First-principles data

## MoSiC2 in P63mc, Al substituting for Si, 1 in 8
GGA-PBEsol results
remark: doubtful: it includes the strain energy of another functional's geometry
substitution energy: 0.41 eV

## rhombohedral IGZO in R3m, magnesium-for-zinc substitution, 1 in every 4 substituted
MACE-MPA-0 (machine-learned potential) results
substitution energy: -2.52 eV

## monoclinic LuScSi2O7 in C2, cadmium-for-scandium substitution, 1 in every 4 substituted
RPBE results
remark: doubtful: it includes the strain energy of another functional's geometry
substitution energy: 7.79 eV

## trigonal WSSe in P3m1, chlorine-for-selenium substitution (site 1 of 4), 1 in every 12 substituted
r2SCAN+rVV10+SOC results
remark: doubtful: it includes the strain energy of another functional's geometry
substitution energy: 1.06 eV

## TiW3C2N2 in P3m1, P substituting for C (next to 6 W), 1 in 8
GGA-PBE results
remark: doubtful: it includes the strain energy of another functional's geometry
substitution energy: 2.16 eV

## tetragonal WGeSi in I4mm, molybdenum-for-tungsten substitution, 1 in every 9 substituted
GGA-PBE results
remark: doubtful: it includes the strain energy of another functional's geometry
substitution energy: -0.49 eV

## Pb2Bi2Te5 in P-3m1, Al substituting for Pb, 1 in 8
r2SCAN+rVV10 results
substitution energy: 0.35 eV

## tetragonal Re2B in I4/mcm, iron-for-rhenium substitution, 1 in every 16 substituted
GGA-PBEsol results
remark: doubtful: it includes the strain energy of another functional's geometry
substitution energy: -0.03 eV